{"formula": "cubic MgCo7 intermetallic", "sg": "Fm-3m", "xc": "DFT-r2SCAN", "ρ [g cm⁻³]": 7.92, "formation energy with respect to competing phases [meV per atom]": 131, "cohesive energy [eV atom⁻¹]": 4.22, "density of states at the Fermi level [per eV per atom]": 0.84}